{"formula": "Zn2SnGeAs4", "sg": "I-4", "case": "(100) surface, 8.6 Å film", "xc": "r2SCAN+D3(BJ)", "surface energy σ [J/m^2]": 1.05}